DFT results

We ran r²SCAN on the (10-11) surface of SrIn2Ge6As2 (P-3m1) and found that its work function φ is 4.51 eV.

When PdSiS$_{3}$ (No. 55) is calculated with rev-vdW-DF2, the computed E$_{g}$ is 1.18 eV.

When ThFeC (No. 131) is calculated with r²SCAN, the ρ$_{calc}$ is 9.56 g/cm3, the energy relative to competing phases is 41 meV per atom, the E$_{coh}$ per atom is 6.34 eV atom⁻¹ and the Fermi-level density of states is 0.41 per eV per atom.

When NaCuTe (No. 216) (temperature: 300) is calculated with r2SCAN+rVV10, the r2SCAN-BTE phonon thermal conductivity at 300 K, maximised over all directions is 0.86 W/m·K, the average LTC at 300 K excluding isotope scattering, from r2SCAN Boltzmann transport calculations is 0.87 W/m·K, the Γ$_{4ph}$/Γ$_{total}$ of heat-carrying phonons at 300 K (r2SCAN, BTE) is 21.0 %, the mean free path above which phonons carry half of the heat at 300 K (Boltzmann transport, r²SCAN) is 8.2 nm, the κ$_{L}$ along a at 300 K (BTE, r2SCAN) is 0.86 W/m·K and the lattice contribution to the thermal conductivity along b at 300 K (Boltzmann transport, r2SCAN meta-GGA) is 0.86 W/m·K.

When Sr$_{2}$ZnI$_{6}$ (No. 2) is calculated with r²SCAN, the ρ$_{calc}$ is 4.06 g/cm3, the energy relative to competing phases is 27 meV per atom and the E$_{coh}$ per atom is 2.91 eV atom⁻¹.

When VMoC (No. 129) is calculated with r²SCAN, the E$_{form}$ is -0.29 eV atom⁻¹.

We ran PBEsol+DMFT at 600 K with a fixed double counting on CoNiPd$_{2}$ (No. 187) (double counting: fixed, bands: pbesol, kelvin: 600) and found that its DMFT magnetic-ion character of the band-edge states (lesser of the two edge values, 0 if there is no gap or a broad band defines it) is 0.00 % and its DMFT average long-lived local moment per Co atom is 1.73 Bohr magnetons.

When InMoO$_{3}$ (No. 2) is calculated with r2SCAN+U, the net magnetization is 0.00 Bohr magnetons per atom.

When K3DyF6 (P63/mmc) is calculated with r²SCAN, the E$_{form}$ is -3.40 eV atom⁻¹.

We ran r2SCAN+rVV10 on Ag$_{4}$TiTe$_{4}$ (No. 40) and found that its net magnetization is 0.00 Bohr magnetons per atom.

When VSi2 (P6222) is measured, the work function is 3.2 eV (298 K). We ran r²SCAN on the (11-21) face of hexagonal vanadium disilicide and found that its work function φ is 4.42 eV.

We ran r²SCAN on Mg3FeInN4 (Pc) and found that its ρ$_{calc}$ is 4.29 g/cm3, its energy relative to competing phases is 17 meV per atom and its E$_{coh}$ per atom is 4.04 eV atom⁻¹.